* CoNb6 (space group I4/mmm), +1.5% uniaxial strain along [001]: r2SCAN meta-GGA lattice parameter along the a axis 3.234 Å, lattice parameter c 22.65 Å, ρ 8.642 g/cm^3, mean nearest-neighbor separation 2.775 Å, min. Co–1NN distance 2.717 Å, first-shell Co bond distance (max.) 2.717 Å
* MgSc2HfO6 (space group R-3): SevenNet-l3i5 (machine-learned potential) volume 12.3 A^3/atom